Calculated properties

Ag2AlAsS4 (P1), Zn substituting for As, 1 in 4 by PBEsol → substitution energy -1.3 eV
MgCu4Sn-type MgLaNi4, Li_Mg, 1-in-4 replacement by PET-OMat-S (machine-learned potential) → substitution energy 0.2 eV
MgW2O6 (No. 31), N_O (site 1 of 4), 1-in-24 replacement by N12 (remark: doubtful: it includes the strain energy of another functional's geometry) → substitution energy 2.5 eV
Zr4O (R-3), Cl substituting for O (site 1 of 2), 1 in 6 by r2SCAN (remark: doubtful: two programs disagree under PBEsol) → substitution energy 4.6 eV